Calculations on the ruthenium silver arsenide Ru2Ag3As5 in Cmc2_1 with r2SCAN+rVV10 yield a volume of 17 Å³ per atom.
Calculations on the strontium niobium oxide Sr3Nb4O12 in Im-3 with DFT-r2SCAN yield a density of 5.37 g/cm³, an energy above competing phases of 2 meV/atom, a cohesive energy of 6.56 eV/atom and a states at Fermi level of 0.20 per eV per atom.
Calculations on K8Ag2MoS8 in Cc with DFT-r2SCAN yield a shear modulus of 6 GPa and a Young's modulus of 17 GPa.
With DFT-r2SCAN, we obtain for YTiN2 in R-3m a volume of 12 Å³ per atom.
Calculations on Be2Sb2O7 in P-1 with DFT-r2SCAN yield a density of 5.50 g/cm³ and a cohesive energy of 4.97 eV/atom.
With DFT-r2SCAN, we obtain for a (11-23)-oriented surface of Cd3AsI3 in R3m a surface energy of 0.2 J/m².
Calculations on the La-Sn compound La3Sn in Pm-3m with DFT-r2SCAN (remark: the magnetic order is undecided) yield a net magnetic moment of 0.2 μB per atom.
Calculations on Ca3Pm3TlSnN2 in R-3m with r2SCAN+rVV10 (remark: 4f moments left out) yield a net magnetic moment of 0.0 μB per atom.
With DFT-r2SCAN, we obtain for Sr2TeO5 in C2/c a density of 5.59 g/cm³, an energy above competing phases of 20 meV/atom and a cohesive energy of 4.82 eV/atom.
With SCAN, we obtain for the Ba-Mn-Ga compound BaMnGa3 in Pm-3m a formation energy of -0.4 eV per atom.
Calculations on Mg3AgSb3 in Cm with r2SCAN+rVV10 yield a volume of 25 Å³ per atom.
With DFT-r2SCAN, we obtain for CuZr2MoN4 in P21/m a volume of 12 Å³ per atom.